Computed values

orthorhombic PrCoGe2 (#63), (131) face | r2SCAN | work function: 3.85 eV
orthorhombic HfCoP (#62), (101) face, without spin polarization | r2SCAN+rVV10 | work function: 3.65 eV
triclinic Lu4Sc11O21 (#2), (112) face | PBEsol | work function: 2.77 eV
HfTa2Fe2CuInSb2 (Imm2), (100) surface, no spin | r2SCAN | work function: 4.18 eV